First-principles data

When the (42-63) twin–matrix interface in TaN (structure type WC) is calculated with r2SCAN + Landauer transport (remark: this method missed its lab check on pure metals' clean boundaries; a lower structure may exist; sensitive to the cell, as the crystal has few channels), the RA product is 142 fΩ m², the 1 − T̄ (T̄ = mean electron transmission probability) is 82.4 % and the Landauer–Büttiker conductance per unit area is 0.005808 ×10¹⁵ S/m².
We ran LAK + Landauer transport on the Σ19 (32-50)[0001] symmetric tilt grain boundary in hcp Zr (remark: the same calculation in r2SCAN missed its lab check; a lower structure may exist; may depend on the cell's size; the boundary changed form in its last relaxation) and found that its RA product is 2.75 fΩ m², its 1 − T̄ (T̄ = mean electron transmission probability) is 56.6 % and its Landauer–Büttiker conductance per unit area is 0.2061 ×10¹⁵ S/m².